First-principles data

ωB97M-V/SMD//B3LYP-D4 with no outer waters gives aqueous-phase [Hg(OH)2(H2O)] (T-shaped, singlet) an IAO charge on Hg of 1.32 e, an IAO group charge averaged over the hydroxide ligands of -0.66 e, an aqua ligand charge (IAO) of 0.01 e and a q_IAO(most positive H) of 0.418 e.
ωB97M-V/SMD//B3LYP-D4 with no outer waters predicts that aqueous [Hg(OH)3]⁻ (T-shaped, singlet) has an IAO charge on Hg of 1.33 e, an IAO group charge averaged over the hydroxide ligands of -0.78 e and a q_IAO(most positive H) of 0.388 e.